Zn3STe2 [P3m1], +1% uniaxial strain along [1-100], other dimensions held | GLLB-SC | me* 0.15 mₑ
Sn₃WN₆ [Cmc2₁] | DFT-r2SCAN | me* 0.32 mₑ